Al₃PtW₂ (R3̄m, #166) was studied in DFT (r2SCAN), where its D(E) averaged from about 0.2 eV below to about 0.2 eV above E_F equals 0.470 states/eV per atom.

Ni₂PtMn (P4/mmm, #123) (at 2.5 GPa) was studied in optB88-vdW, where its D(E) averaged from about 0.2 eV below to about 0.2 eV above E_F equals 1.021 states/eV per atom, its mean carrier speed at the Fermi energy equals 2.800 10⁵ m/s, its spin polarization ratio near the Fermi energy equals 11.23 % and its largest local spin magnetic moment μ_spin equals 3.316 μ_B.

Within DFT (PBEsol), InAu₆Sr₂ (Fm3̄m, #225) (at 0.5 GPa) (remark: doubtful) is found to have a D(E) averaged from about 0.2 eV below to about 0.2 eV above E_F of 0.252 states/eV per atom.

Pd₂Pt₅Hg (I4/mmm, #139) was studied in DFT (PBEsol), where its D(E) averaged from about 0.2 eV below to about 0.2 eV above E_F equals 1.298 states/eV per atom.

Pt₅Ni₄Ti (P4/mmm, #123) was studied in DFT (r2SCAN), where its D(E) averaged from about 0.2 eV below to about 0.2 eV above E_F equals 0.995 states/eV per atom, its spin polarization ratio near the Fermi energy equals -48.58 % and its largest local spin magnetic moment μ_spin equals 0.922 μ_B.

I (I4/mmm, #139) (at 4 GPa) was studied in GW (G0W0@PBEsol), where its D(E) averaged from about 0.2 eV below to about 0.2 eV above E_F equals 0.435 states/eV per atom and its mean carrier speed at the Fermi energy equals 13.86 10⁵ m/s.

Within hybrid DFT (HSE06), Mn₂La₃N₃P₂ (I4/mmm, #139) is found to have a D(E) averaged from about 0.2 eV below to about 0.2 eV above E_F of 0.094 states/eV per atom, a spin polarization ratio near the Fermi energy of 12.63 % and a largest local spin magnetic moment μ_spin of 2.263 μ_B.

Within r2SCAN+rVV10, CdMn₃O₄ (Pmmm, #47) (remark: not the ground state) is found to have a D(E) averaged from about 0.2 eV below to about 0.2 eV above E_F of 0.139 states/eV per atom, a spin polarization ratio near the Fermi energy of 99.98 % and a largest local spin magnetic moment μ_spin of 4.558 μ_B.

PbY₃C (Pm3̄m, #221) was studied in DFT (PBEsol), where its D(E) averaged from about 0.2 eV below to about 0.2 eV above E_F equals 0.447 states/eV per atom.

In2Cu3SnSb3 (Cm) (+3% uniaxial strain along [010], other dimensions held) was studied in vdW-DF-cx (remark: doubtful), where its D(E) averaged from about 0.2 eV below to about 0.2 eV above E_F equals 0.475 states/eV per atom.

UCo2Ge2 (I4/mmm) was studied in rVV10, where its D(E) averaged from about 0.2 eV below to about 0.2 eV above E_F equals 1.072 states/eV per atom, its spin polarization ratio near the Fermi energy equals 54.01 % and its largest local spin magnetic moment μ_spin equals 1.841 μ_B.

Al₅Co₂Ti (P2/m, #10) was studied in hybrid DFT (HSE06), where its D(E) averaged from about 0.2 eV below to about 0.2 eV above E_F equals 0.375 states/eV per atom, its G_VRH equals 74.16 GPa, its E_VRH equals 188.4 GPa, its isotropic Poisson ratio (VRH) equals 0.270, its aggregate compressional wave velocity V_P equals 7.184 km s⁻¹ and its v_t (polycrystal) equals 4.032 km s⁻¹.

Within optPBE-vdW, TiScNa₂S₄ (P2/m, #10) (remark: doubtful) is found to have a D(E) averaged from about 0.2 eV below to about 0.2 eV above E_F of 0.447 states/eV per atom.

Pt₇Ti (I4/mmm, #139) (+0.5% biaxial strain in the (001) plane) was studied in DFT (r2SCAN), where its D(E) averaged from about 0.2 eV below to about 0.2 eV above E_F equals 0.881 states/eV per atom, its total energy per atom referenced to zero strain equals 0.656 meV atom⁻¹ and its direction-averaged in-plane stress σ_ip (positive for tension) equals 1.544 GPa.

Rh₃TiZr₂ (Immm, #71) (+1.5% uniaxial strain along [001]) was studied in DFT (PBEsol), where its D(E) averaged from about 0.2 eV below to about 0.2 eV above E_F equals 0.465 states/eV per atom, its total energy per atom referenced to zero strain equals 1.871 meV atom⁻¹ and its σ (uniaxial, tension positive) equals 2.667 GPa.

Within r2SCAN+rVV10, Pd₄Co₃Fe₃ (P3m1, #156) is found to have a D(E) averaged from about 0.2 eV below to about 0.2 eV above E_F of 0.824 states/eV per atom, a spin polarization ratio near the Fermi energy of -59.24 % and a largest local spin magnetic moment μ_spin of 3.133 μ_B.